DFT results

With r²SCAN, we obtain for an isolated Ga impurity in rhombohedral Ta$_{3}$C in #166 a heat of solution of gallium on the carbon sublattice of 3.48 eV, a ΔH$_{sol}$(Ga on C site) at saturation of 4.40 eV and a ΔV per Ga-for-C substitution of 12.3 Å^3.